{"compound": "AlPd2MgSr", "space_group": "I-4m2", "method": "r²SCAN", "volume per atom [Å³/atom]": 21.0}
{"compound": "LaRu2Zn2B", "space_group": "P4/mmm", "method": "r²SCAN", "volume per atom [Å³/atom]": 16.3}
{"compound": "Ca2ScSbO6", "space_group": "P21/m", "method": "r²SCAN", "volume per atom [Å³/atom]": 12.2}
{"compound": "AuRhNiTi", "space_group": "Pmmm", "method": "r²SCAN", "volume per atom [Å³/atom]": 14.0}
{"compound": "Ca2Ni2GaC", "space_group": "Immm", "method": "r²SCAN", "volume per atom [Å³/atom]": 17.8}
{"compound": "CoLiCs2O4", "space_group": "Fddd", "method": "r2SCAN+U", "volume per atom [Å³/atom]": 19.7}
{"compound": "ScZn2CsBr8", "space_group": "R-3", "method": "r2SCAN+rVV10", "volume per atom [Å³/atom]": 30.3}
{"compound": "In3HgBr3", "space_group": "R-3", "method": "r2SCAN+rVV10", "volume per atom [Å³/atom]": 32.5}
{"compound": "Tl3B12H12Cl", "space_group": "R-3m", "method": "r²SCAN", "volume per atom [Å³/atom]": 11.4}
{"compound": "Ga6Pt5Ca3", "space_group": "Pmmn", "method": "r²SCAN", "volume per atom [Å³/atom]": 18.1}
{"compound": "Bi4Sc5Te", "space_group": "I4/m", "method": "r2SCAN+rVV10", "volume per atom [Å³/atom]": 26.4}
{"compound": "Au4AgCu2", "space_group": "Pbam", "method": "r²SCAN", "volume per atom [Å³/atom]": 16.6}